Calculated properties

## SnGeSi<sub>14</sub> (No. 8)
GGA-PBEsol results
energy of mixing from GeSi7 and SnSi7 in the Pm structure: 3.284 meV/atom